Computed values

hydroxyl-covered monoclinic HfO$_{2}$(001) with 7.6 bridged OH groups per nm², band of the O-H stretch of hydrogen-bonded OH bonded to two Hf (the highest in wavenumber of 3 such; one mode per cell) at the reacting site before the step O-H* + (O)2HfCl2* → (O)3HfCl* + HCl (earlier: HfCl4 binds at O-H and loses Cl as HCl, then the grafted group loses Cl as HCl to another O-H; one surface proton had also moved), 1.1 nm² cell by DFT-PBEsol (remark: not checked against measurements) → absolute IR intensity A per cell (E-field perpendicular to the surface) 0.5 km/mol
pristine Mo(110), band of the C-H stretch of CH3 bonded to Ga and Mo (the lower in wavenumber of 2 such; one mode per cell) at the reacting site after the step GaMe3 → GaMe2* + Me*, 1.1 nm² cell by DFT-PBEsol (remark: not checked against measurements; the product may have lower forms) → absolute IR intensity A per cell (E-field perpendicular to the surface) 0.7 km/mol